{"compound": "AlSb", "space_group": "F-43m", "system": "+3% uniaxial strain along [110], other dimensions held", "method": "revPBE+D3", "energy relative to the unstrained cell [meV/atom]": 8.253, "uniaxial stress, positive in tension [GPa]": 2.871}